Simulation summary

MgScNO (Pmma) by SevenNet-0 (machine-learned potential) (remark: without LO-TO splitting) => highest phonon wavenumber at q = 0 (without LO–TO splitting) 571 cm-1